When a Zn atom (with a share of the trapped electrons; neighbours O at 1.94, 1.99 and 2.17 Å; nearest metal In at 2.54 Å; 3.84 Å from the defect) at interstitial H (charge -1; as a hydroxyl; nearest metals Zn at 2.4 Å, In at 2.5 Å, Zn at 2.7 Å, Zn at 2.7 Å and In at 2.9 Å) in amorphous In-Ga-Zn oxide (In:Ga:Zn = 2:1:2) is calculated with LAK ΔSCF on r2SCAN geometries (remark: not checked against measurements; a learned potential made the glass; metals trap two of the electrons, and in HSE06 such forms are almost never as stable as charge +1; includes a lasting rearrangement of the glass; without the cell's charged background, about 0.2 eV higher per unit of positive charge), the ΔBE(Zn 2p) relative to the Zn mean in the defect-free film is -0.18 eV. When the etch step Cl2(g) → 2 Cl (each on 2 Cu) (Cl2 breaking its Cl-Cl bond) on bare Cu(110) (1.08 nm² cell) is calculated with r2SCAN+rVV10 (remark: not checked against measurements), the reaction energy relative to the separated reactants is -5.13 eV. When H-substituted O site in an a-Al$_2$O$_3$ stack with W(110) electrodes on both sides and 6.2 more O per square nanometre (1.5 Å from the outermost atomic plane of the electrode at interface 1, coordinated by 1 Al and 3 W, 8.8×10¹³ cm⁻²) is calculated with DFT-PBEsol (remark: one site in one model; the defect moves or rebonds away from this site; another form of the defect shifts it differently; only its sign was checked against measurements), the ΔSBH for electrons (positive = increase in effective work function) is 0.18 eV. When a single Co adatom on a WS$_2$ monolayer is calculated with transition-state theory on HSE06//r2SCAN+rVV10 with r2SCAN+rVV10's prefactor (remark: the same calculation in r2SCAN+rVV10 missed its lab check on barriers), the per-path rate constant for hopping in the lowest-barrier direction at 25 °C is 6.1 s⁻¹, the per-path rate constant for hopping in the lowest-barrier direction at 100 °C is 1500 s⁻¹, the per-path rate constant for hopping in the lowest-barrier direction at 250 °C is 800000 s⁻¹ and the per-path rate constant for hopping in the lowest-barrier direction at 400 °C is 2.6e+07 s⁻¹. We ran B2GP-PLYP-D3(BJ)//ωB97X-D3(BJ) on the gas-phase electron-impact dissociative ionization CClI + e⁻ → I⁺ + CCl + 2e⁻ (remark: this method's mean absolute error is over its lab check's limit) and found that its 0 K thermochemical limit for the reaction is 12.15 eV. We ran PBEsol ΔSCF on r2SCAN+rVV10 geometries on a C atom (bonded to 2 H, C and Al; one of 3 alike) of intact adsorbed AlEt3 on α-cristobalite SiO$_2$(101) with 4.9 Q³ silanols/nm² (coverage = 0.61/nm2) (remark: not checked against measurements) and found that its XPS chemical shift of C 1s with respect to C bound to 2 H, C and Al in gaseous triethylaluminium is -0.91 eV. When the fcc Rh Σ7(321)[$\bar{1}$11] symmetric tilt GB with Co solute (replacing Rh, 3.7 solute atoms per nm²) is calculated with DFT-PBEsol, the Co dopant magnetic moment is 1.44 μB. When an O atom (bonded to 2 In, 1 Ga and 1 Zn; 2.70 Å from the defect) at interstitial H (charge -1; as H on metal; nearest metals Zn at 1.7 Å, In at 1.8 Å, Ga at 3.0 Å, Zn at 3.0 Å and Ga at 3.5 Å) in amorphous InGaZnO4 (cooled at 270 K/ps) is calculated with DFT-r2SCAN (remark: not checked against measurements; a learned potential made the glass; usually not the lowest form at this charge; without the cell's charged background, about 0.2 eV higher per unit of positive charge; with the core hole its sign may differ), the initial-state oxygen 1s core-electron binding energy minus its mean value in the film without defects is 0.37 eV and the ΔE$_B$(O 1s, initial state) with respect to the same site in the defect-free cell is -0.18 eV. When a freestanding 1.11-nm-thick (0001)-oriented thin film of MoP (P$\bar{6}$m2) (7 atomic layers, Mo-terminated on both sides, ordered H adlayer of 5.5 atoms/nm² on the top surface) is calculated with DFT-r2SCAN, the density of states at the Fermi energy per conductor atom is 0.704 states/(eV atom). When the reaction Si-O + NH3 → Si-NH2 + H-O of one molecule with one Si-O bond in vitreous MgSiO$_3$ (for cleavage of one typical 1.61 Å bond between the Si under attack (bound to 4 O) and the departing O (bound to 1 Si and 3 Mg, at 82°, 99° and 113° to that bond)) is calculated with PBE0-D3(BJ) on r2SCAN+rVV10 geometries (remark: barely checked against measurements; a learned potential made the glass; other bonds change too; probably about 0.2 eV too low, to judge by coupled cluster on molecules; the search is unsure in glasses with a metal; the attacked bond doesn't fully break), the energy of the transition state with respect to the separated reactants (free molecule and glass) is 2.38 eV. We ran PBEsol on r2SCAN geometries on the model's 48 Pt atoms bonded to twelve Pt in the electrode in a stack of monoclinic HfO2(010) between Pt(111) electrodes (remark: atoms' shifts narrowly missed their lab check; one small model of the interface) and found that its average initial-state shift of the platinum 4f binding energy with respect to its mean value inside the electrode is -0.03 eV, its lowest platinum 4f core-level binding-energy shift (initial state) from the average over the interior of the electrode is -0.14 eV and its maximum initial-state contribution to the Pt 4f binding-energy shift, measured from the mean line inside the electrode is 0.08 eV. We ran rev-vdW-DF2 on atomic F adlayer on Al-terminated Al$_3$Ti(110) (cell cross-section 1.4 nm^2) (remark: the surface itself rearranges) and found that its work function at a coverage of 12.9 per nm² is 4.74 eV, its q$_{Bader}$ per adsorbate (average, 12.9 nm⁻²) is -0.93 e, its work function at a coverage of 17.1 per nm² is 4.80 eV and its q$_{Bader}$ per adsorbate (average, 17.1 nm⁻²) is -0.91 e. When tetragonal (P42/nmc) ZrO2 with Y on 6.25% of the cation sites, Gd on 6.25% of the cation sites and compensating vacancies on 3.12% of the O sites (stress-free, one quasi-random Zr28Y2Gd2O62 cell) is calculated with r2SCAN+rVV10, the cell volume normalised by the number of cation sites is 34.00 Å^3. We ran DFT-r2SCAN on Sr-doped tetragonal ZrO$_2$ (P42/nmc, 6.25% cation substitution, 3.12% of O sites vacant for charge compensation) with dopants sequentially filling adjacent cation planes perpendicular to the b axis of the polar phase (σ = 0, Zr$_{30}$Sr$_2$O$_{62}$ supercell) (remark: not checked against measurements) and found that its minimum pseudocubic lattice parameter is 5.142 angstrom, its pseudocubic lattice parameter b$_{pc}$, with a$_{pc}$ ≤ b$_{pc}$ ≤ c$_{pc}$ is 5.152 angstrom and its longest pseudocubic lattice parameter is 5.166 angstrom. When the transition state for diffusion of O into the Al/Sc-terminated Al3Sc(111) surface (the most weakly bound atom of an adsorbed layer of 10.3 O atoms/nm² (9 per cell), with the others left on the surface, between its most stable site on the surface and that up to 2.15 Å deep) is calculated with rev-vdW-DF2 (remark: the layer reconstructs the surface, and other reconstructions may be lower), the Δz of O from the topmost clean-surface atoms (positive outward) is -0.76 angstrom, the shortest O–Al distance is 1.84 angstrom, the shortest O–Sc distance is 2.14 angstrom, the distance between O and its nearest O neighbour in the adsorbed layer is 2.50 angstrom and the net Bader charge of O is -1.69 e. We ran rev-vdW-DF2 on N(CH$_3$)$_2$ on Ru(0001) and found that its minimum adsorbate–surface N–Ru distance is 2.14 angstrom, its max. C-H bond length (adsorbate) is 1.12 angstrom and its intra-adsorbate C–N bond length is 1.47 angstrom.